Computed values

| compound | system | theory | result |
|---|---|---|---|
| wurtzite AlN with Ga on 16.7% of the cation sites | stress-free, one quasi-random Al40Ga8N48 cell, uniform polarization reversal through the layered hexagonal structure | r²SCAN+rVV10 | spontaneous polarization (half the charge switched along c) 135.5 μC/cm²; mean travel of the anions relative to the cations 1.199 Å; effective charge of an anion over its travel -2.97 e |
| wurtzite GaN with Y on 41.7% of the cation sites | stress-free, one quasi-random Ga28Y20N48 cell, uniform polarization reversal through the layered hexagonal structure | r²SCAN+rVV10 | spontaneous polarization (half the charge switched along c) 99.4 μC/cm²; mean travel of the anions relative to the cations 1.128 Å; effective charge of an anion over its travel -3.03 e |
| vacancy-compensated Y-doped Pca2₁ ZrO<sub>2</sub>, Y on 6.25% of cation sites and vacancies on 1.56% of O sites | fully relaxed, one Zr<sub>30</sub>Y<sub>2</sub>O<sub>63</sub> SQS, uniform switching through the tetragonal P4_2/nmc structure | DFT-r2SCAN | spontaneous polarization (half the charge switched along c) 46.2 μC/cm² |
| w-ZnO with 4.17% Sc and 2.08% compensating vacancies on the cation sublattice | fully relaxed, one Zn<sub>45</sub>Sc<sub>2</sub>O<sub>48</sub> SQS, uniform switching through the layered hexagonal (P6_3/mmc) structure | r²SCAN+rVV10 | spontaneous polarization (half the charge switched along c) 81.6 μC/cm²; mean travel of the anions relative to the cations 1.196 Å; effective charge of an anion over its travel -2.00 e |
| wurtzite-type Al<sub>0.75</sub>Sc<sub>0.25</sub>N substituted with zinc on 12.5% of the cation sites and compensating nitrogen vacancies on 4.17% of the nitrogen sites | fully relaxed, one Al<sub>30</sub>Sc<sub>12</sub>Zn<sub>6</sub>N<sub>46</sub> SQS, uniform switching through the layered hexagonal (P6_3/mmc) structure | r²SCAN+rVV10 | spontaneous polarization (half the charge switched along c) 101.5 μC/cm²; mean travel of the anions relative to the cations 1.009 Å; effective charge of an anion over its travel -3.01 e |
| wurtzite GaN with 8.33% Mg on the cation sublattice and 8.33% O on the anion sublattice | fully relaxed, one Ga<sub>44</sub>Mg<sub>4</sub>N<sub>44</sub>O<sub>4</sub> SQS, uniform switching through the layered hexagonal (P6_3/mmc) structure | DFT-r2SCAN | spontaneous polarization (half the charge switched along c) 127.8 μC/cm² |
| w-Ga<sub>0.75</sub>Sc<sub>0.25</sub>N:B with B at 8.33% of cation sites | fully relaxed, one Ga<sub>32</sub>Sc<sub>12</sub>B<sub>4</sub>N<sub>48</sub> SQS, uniform switching through the layered hexagonal (P6_3/mmc) structure | DFT (LDA) | spontaneous polarization (half the charge switched along c) 128.7 μC/cm² |
| w-AlN:Gd with Gd at 8.33% of cation sites | uniform switching path through layered-hexagonal, (0001) film, ε<sub>biax</sub> = -2%, one quasirandom Al<sub>44</sub>Gd<sub>4</sub>N<sub>48</sub> cell | DFT-PBEsol | spontaneous polarization (half the charge switched along c) 136.5 μC/cm² |